Computed values

Compound  Symmetry  Case  Method  Result
intermetallic CoPt₂Ni (110) surface  Pmmm  6.4 Å film  PBEsol  net magnetic moment μ 0.9 μ_B/atom
titanium (Ti)  -  (101̄0) slab, about 10 Å thick, with Ta for the outermost Ti  PBEsol  mean nearest-neighbor separation 2.754 Å; thickness t measured between outermost atomic centres 7.704 Å; nearest-neighbour distance from a substitution site to the rest of the slab 2.746 Å
WMo3S5Se3  Cm  neutral Se vacancy (site 2 of 3), 24-atom cell  PBE+D3(BJ)  average nearest-neighbor outward relaxation at the defect site -0.043 Å; maximum change in position of a host atom 0.055 Å
platinum digermanide (PtGe₂)  Pnnm  (001) surface plane, 11.7 Å film  SevenNet-l3i5 (machine-learned potential)  surface energy γ 0.9 J m-2